Q: What does PBEsol give for Ga substituting for In (site 2 of 4) in In7P5As2 [I-4m2] (1 in 14)?
A: The substitutional energy is -0.23 eV.

Q: What does PBEsol give for neutral Au on the Ag site (11-fold site) in hexagonal Ag$_{7}$Au$_{4}$ [P-6m2] (33-atom cell, Au-rich)?
A: The energy of formation is 0.03 eV.

Task: estimate the PBEsol result for cubic CuV$_{4}$Te$_{8}$ [F-43m].
Answer: DOS near E$_{F}$ (about ±0.4 eV) 0.580 states/eV per atom, spin polarisation of the electronic states near the Fermi level 18.75 %, arithmetic mean of the Voigt and Reuss shear moduli 24.39 GPa, Young's modulus (Voigt–Reuss–Hill average) 64.27 GPa, c$_{11}$ 93.75 GPa and c$_{12}$ 41.23 GPa

Task: estimate the r2SCAN result for a substitutional Zn impurity at the Pt site in fluorite-type Al$_{2}$Pt (12.5% Zn).
Answer: DOS near E$_{F}$ (about ±0.4 eV) 0.354 states/eV per atom

Task: estimate the r2SCAN result for monoclinic AlSc$_{2}$Ca$_{2}$Se$_{6}$ [C2/m].
Answer: DOS near E$_{F}$ (about ±0.4 eV) 0.353 states/eV per atom, arithmetic mean of the Voigt and Reuss shear moduli 35.48 GPa, Young's modulus (Voigt–Reuss–Hill average) 86.49 GPa, energy of mixing ΔE$_{mix}$ (reference states: Ca$_{2}$Sc$_{3}$Se$_{6}$ and Ca$_{2}$Al$_{3}$Se$_{6}$, both in space group C2/m) 4.825 meV/atom, polycrystalline Poisson's ratio ν (Hill average) 0.219 and aggregate compressional wave velocity V$_{P}$ 4.849 km s⁻¹

Task: estimate the HSE06 result for Ca substituting for Mg in MgV2O4 [I41/amd] (1 in 4) (remark: not the ground state).
Answer: DOS near E$_{F}$ (about ±0.4 eV) 0.001 states/eV per atom, total magnetic moment per cell 16 μB and maximum site-projected spin moment 1.667 μB

Task: estimate the v2-sregTM result for K2NiF4-type CrSr$_{2}$O$_{4}$.
Answer: DOS near E$_{F}$ (about ±0.4 eV) 0.352 states/eV per atom, spin polarisation of the electronic states near the Fermi level 99.19 % and maximum site-projected spin moment 1.864 μB

Task: estimate the rVV10 result for a free-standing 2D crystal of orthorhombic Sn$_{2}$CaO$_{3}$ [Pnma] (2 layers).
Answer: valence band maximum below the vacuum level 5.01 eV

Q: What does RS-DDH give for monoclinic Al$_{2}$Ga$_{3}$YN$_{6}$ [P2]?
A: The calculated band gap is 3.44 eV.

Q: What does LDA give for tetragonal CdBaAsF (100) [P4/nmm] (13.1 Å film) (remark: doubtful: it includes the strain energy of another functional's geometry)?
A: The surface energy is 0.76 J/m^2.

Q: What does SevenNet-l3i5 (machine-learned potential) give for a substitutional Ge impurity at the Sn site in hexagonal SnPd$_{2}$Ca [P6$_{3}$/mmc] (1 in 8)?
A: The substitutional energy is 0.24 eV.

Task: estimate the r2SCAN result for a neutral missing Si atom (8-fold site) in tetragonal Zn$_{4}$AuCa$_{2}$Si$_{3}$ [P-4m2] (30-atom cell).
Answer: DOS near E$_{F}$ (about ±0.4 eV) 0.301 states/eV per atom

Task: estimate the r2SCAN result for a (100) thin film of InP (about 14 Å thick).
Answer: CBM depth below vacuum 4.00 eV

Q: What does r2SCAN give for monoclinic Ga$_{2}$ZrHf [Cc]?
A: The a is 5.442 Å, the lattice constant b is 5.442 Å and the unit cell dimension c is 10.52 Å.

Q: What does HSE03 give for rhombohedral Co$_{3}$Mn$_{3}$Si$_{2}$ (11-20) [R3m] (7.9 Å film)?
A: The net magnetization is 1.88 μB/atom.

Task: estimate the r2SCAN result for a substitutional P impurity at the Sb site (site 3 of 4) in rhombohedral Al$_{4}$GaAsSb$_{4}$ [R3m] (1 in 28).
Answer: a 4.287 Å, unit cell dimension c 52.45 Å, ⟨d$_{NN}$⟩ (dopant site, 4-fold coordination) 2.427 Å and per-atom volume change ΔV/V$_{0}$ -1.076 %